DFT results

Ni₂Pt₃CoFe₂ [Pmm2, orthorhombic], +6.75% [001]/[010] shear strain | AM05 | D(E) averaged from about 0.2 eV below to about 0.2 eV above E_F 0.747 states/eV per atom | spin polarization near E_F -47.80 % | maximum local spin moment 3.027 Bohr magnetons
Cd₂SbBr [R3̄m, rhombohedral] | DFT (PBE) | D(E) averaged from about 0.2 eV below to about 0.2 eV above E_F 0.282 states/eV per atom | average electron speed at the Fermi level 6.879 10⁵ m/s
In₃Au₂ [C2/m, monoclinic], under 0.5 GPa | DFT (PBEsol) | D(E) averaged from about 0.2 eV below to about 0.2 eV above E_F 0.365 states/eV per atom
platinum [Fm3̄m, cubic], +0.8% (001) biaxial strain | revTPSS | D(E) averaged from about 0.2 eV below to about 0.2 eV above E_F 1.764 states/eV per atom | average electron speed at the Fermi level 4.313 10⁵ m/s
IrRu₄ [Cm, monoclinic], under uniaxial strain of +3% in the [010] direction, other dimensions fixed | DFT (PBE) | D(E) averaged from about 0.2 eV below to about 0.2 eV above E_F 0.820 states/eV per atom
BeGeSb₂ [R3m, rhombohedral] | DFT (PBEsol) | D(E) averaged from about 0.2 eV below to about 0.2 eV above E_F 0.114 states/eV per atom
MoTaTe₄ [P6̄m2, hexagonal] | LDA (VWN) | D(E) averaged from about 0.2 eV below to about 0.2 eV above E_F 0.564 states/eV per atom
ordered Si₀.₅Sn₀.₅ [P3m1, trigonal], +3% (0001) biaxial strain | r2SCAN meta-GGA | D(E) averaged from about 0.2 eV below to about 0.2 eV above E_F 0.110 states/eV per atom
Hf4TiC2N3 [R3m], +0.75% uniaxial strain along [0001] | DFT (PBEsol) | D(E) averaged from about 0.2 eV below to about 0.2 eV above E_F 0.253 states/eV per atom | E_strain 0.890 meV atom⁻¹ | longitudinal stress in uniaxial tension (+) or compression (−) 3.266 GPa
gallium arsenide [P6₃/mmc, hexagonal], under 1.5 GPa | rev-vdW-DF2 | D(E) averaged from about 0.2 eV below to about 0.2 eV above E_F 0.245 states/eV per atom | average electron speed at the Fermi level 5.583 10⁵ m/s
RuPt₅Ge₂Si [Pm, monoclinic], +2% (100) biaxial strain | RPBE | D(E) averaged from about 0.2 eV below to about 0.2 eV above E_F 0.502 states/eV per atom
VWO₄ [I4̄m2, tetragonal], under 5 GPa | r2SCAN meta-GGA | D(E) averaged from about 0.2 eV below to about 0.2 eV above E_F 0.314 states/eV per atom